[PBE] Hf1 O9 Sr3 Ti2 (P-3m1, no. 164): V/N = 12.9 Å³ per atom
[r²SCAN+rVV10] wurtzite cadmium monosulfide (P63mc, no. 186), Ga substituting for Cd, 1 in every 18 substituted: calculated widest DOS gap near the Fermi level EF = 1.487 eV, calculated occupied-unoccupied gap = 0.000 eV; vs lab value: undoped CdS (P63mc): band gap = 2.4 eV (295 K)
[PBE] Al2 Ga1 In1 O6 (R3, no. 146), neutral In-on-Ga antisite defect, pure-element reservoirs, 40-atom supercell (remark: doubtful: it includes the strain energy of another functional's geometry): E_f = 1.24 eV
[SevenNet-l3i5 (machine-learned potential)] Ge2Si3 (R3m), neutral Si vacancy (site 5 of 6), 40-atom cell, Si-rich: E_f = 1.58 eV
[PBEsol] Ta (Im-3m): length of lattice vector a = 3.283 Å, crystal density = 16.98 g cm⁻³, ⟨dNN⟩ = 2.844 Å, min. internuclear distance = 2.844 Å; vs lab value: a = 3.3 Å (bcc, bulk), density = 16.6 g/cm³ (bulk)
[HSEsol] CuPt-ordered Ga0.5Al0.5As, (11-20) slab, t_film = 4.1 Å: electron affinity (EA) = 3.52 eV
[PBE+D3(BJ)] TiSSe (P3m1), sheet, 2 layers (remark: doubtful): work function = 5.52 eV
[PBEsol] Al1 Zr3, (111) thin film, film thickness ~8 Å: density of states N(E) averaged over approximately EF ± 0.2 eV = 1.783 states/eV per atom
[PBEsol] fluorite-type PtAl2 (Fm-3m), (111) surface, 6.8 Å film: work function = 4.16 eV
[r²SCAN+D3(BJ)] Al1 As3 Ga1 In1 (Imm2, no. 44), (010) slab, t_film = 8.3 Å: surface energy per unit area = 0.83 J m-2
[PET-MAD-S 1.6 (machine-learned potential)] ordered Ta0.25Nb0.75Ru (Cmmm, no. 65): formation energy = -0.35 eV/atom
[r2SCAN] Al1 As3 Ga2 (P3m1, no. 156), (11-20) slab, t_film = 6.0 Å: calculated lowest direct band-gap energy E_dir = 0.866 eV